According to DFT (r2SCAN), Hf<sub>2</sub>MnRu [P4/mmm] has a perceptual lightness L* of 77, a CIELAB a* (+ red, − green) of 1, a colour coordinate b* of 2 and a CIELAB chroma of 2. According to DFT (r2SCAN), Ba2BiMgO6 [Fm-3m] has a perceptual lightness L* of 36, a CIELAB a* (+ red, − green) of -5, a colour coordinate b* of -7 and a CIELAB chroma of 9. According to DFT (r2SCAN), YCu<sub>2</sub>Au<sub>4</sub>Al [R-3m] has a perceptual lightness L* of 83, a CIELAB a* (+ red, − green) of 11, a colour coordinate b* of 9 and a CIELAB chroma of 15. At the DFT (r2SCAN) level, SrGaN [P4/nmm] shows a perceptual lightness L* of 59, a CIELAB a* (+ red, − green) of 11, a colour coordinate b* of 12 and a CIELAB chroma of 17. At the DFT (r2SCAN) level, BaAgF<sub>4</sub> [Cmcm] shows a perceptual lightness L* of 70, a CIELAB a* (+ red, − green) of -4, a colour coordinate b* of 84 and a CIELAB chroma of 84. According to DFT (r2SCAN), SrTaO<sub>3</sub> [Imma] has a perceptual lightness L* of 59, a CIELAB a* (+ red, − green) of 37, a colour coordinate b* of 42 and a CIELAB chroma of 56. According to DFT (r2SCAN), Zr<sub>4</sub>PdZn<sub>3</sub> [P4/mmm] has a perceptual lightness L* of 80, a CIELAB a* (+ red, − green) of -2, a colour coordinate b* of 6 and a CIELAB chroma of 6. At the DFT (r2SCAN) level, La2GaSi2 [C2/m] shows a perceptual lightness L* of 75, a CIELAB a* (+ red, − green) of 2, a colour coordinate b* of 1 and a CIELAB chroma of 2. According to DFT (r2SCAN), ZrV<sub>4</sub>Mn<sub>5</sub> [P4/mmm] has a perceptual lightness L* of 75, a CIELAB a* (+ red, − green) of 1, a colour coordinate b* of 0.00 and a CIELAB chroma of 1. At the r2SCAN+rVV10 level, CaScSb [I4/mmm] shows a perceptual lightness L* of 64, a CIELAB a* (+ red, − green) of -4, a colour coordinate b* of -10 and a CIELAB chroma of 10. According to DFT (r2SCAN), NiBiAs [P21/c] has a perceptual lightness L* of 82, a CIELAB a* (+ red, − green) of 0.00, a colour coordinate b* of -1 and a CIELAB chroma of 1. According to DFT (r2SCAN), Ce5Al [P6/mmm] has a perceptual lightness L* of 84, a CIELAB a* (+ red, − green) of -1, a colour coordinate b* of 3 and a CIELAB chroma of 3. According to DFT (r2SCAN), TiPt<sub>9</sub>Zn<sub>2</sub> [P4/mmm] has a perceptual lightness L* of 86, a CIELAB a* (+ red, − green) of -3, a colour coordinate b* of 4 and a CIELAB chroma of 5. At the DFT (r2SCAN) level, Ni<sub>2</sub>SnGe [P-6m2] shows a perceptual lightness L* of 81, a CIELAB a* (+ red, − green) of -6, a colour coordinate b* of 9 and a CIELAB chroma of 11. At the r2SCAN+rVV10 level, La6PtS5 [C2/m] shows a perceptual lightness L* of 58, a CIELAB a* (+ red, − green) of 31, a colour coordinate b* of 20 and a CIELAB chroma of 37. At the DFT (r2SCAN) level, MgPd<sub>9</sub>In<sub>2</sub> [P4/mmm] shows a perceptual lightness L* of 84, a CIELAB a* (+ red, − green) of -2, a colour coordinate b* of 3 and a CIELAB chroma of 4. At the DFT (r2SCAN) level, Nb<sub>4</sub>AuGaC<sub>2</sub> [P-6m2] shows a perceptual lightness L* of 76, a CIELAB a* (+ red, − green) of 4, a colour coordinate b* of -3 and a CIELAB chroma of 5. At the r2SCAN+rVV10 level, BaYPdSe<sub>3</sub> [P2<sub>1</sub>/m] shows a perceptual lightness L* of 56, a CIELAB a* (+ red, − green) of 2, a colour coordinate b* of -5 and a CIELAB chroma of 5. According to DFT (r2SCAN), Nb<sub>3</sub>Rh<sub>4</sub>Cu [Pmma] has a perceptual lightness L* of 82, a CIELAB a* (+ red, − green) of 1, a colour coordinate b* of 2 and a CIELAB chroma of 2. At the DFT (r2SCAN) level, Sc<sub>6</sub>CuAg<sub>5</sub> [Immm] shows a perceptual lightness L* of 66, a CIELAB a* (+ red, − green) of 10, a colour coordinate b* of -2 and a CIELAB chroma of 11. According to DFT (r2SCAN), Fe3Al [I4/mmm] has a perceptual lightness L* of 78, a CIELAB a* (+ red, − green) of 2, a colour coordinate b* of 2 and a CIELAB chroma of 3. At the DFT (r2SCAN) level, Ba2SrSbO6 [Fm-3m] shows a perceptual lightness L* of 31, a CIELAB a* (+ red, − green) of -1, a colour coordinate b* of -7 and a CIELAB chroma of 7. According to DFT (r2SCAN), Nd<sub>2</sub>MgGe<sub>2</sub> [P4/mbm] has a perceptual lightness L* of 75, a CIELAB a* (+ red, − green) of -1, a colour coordinate b* of 0.00 and a CIELAB chroma of 1. According to DFT (r2SCAN), YSc<sub>4</sub>Pt<sub>5</sub> [P4/mmm] has a perceptual lightness L* of 78, a CIELAB a* (+ red, − green) of -4, a colour coordinate b* of 29 and a CIELAB chroma of 30.